DFT results

At the r2SCAN+rVV10 level, the reaction Ga-O-H* + Zr(NMe2)4 → Ga-O-Zr(NMe2)3* + HNMe2 (next cycle's ligand exchange; following O-H* + GaMe3 → O-GaMe2* + CH4 and then O-GaMe2* + H2O → O-GaMe(OH)* + CH4 and then O-GaMe(OH)* + H2O → O-Ga(OH)2* + CH4; the grafted Ga is bonded to one O and one OH of the surface) on OH-terminated α-cristobalite SiO2(101) with 4.9 OH nm⁻² as single silanols (1.63 nm² cell) (remark: other bonds change too; the starting surface has a lower form) shows a newly formed Zr–O bond distance in the final state of 1.94 Å.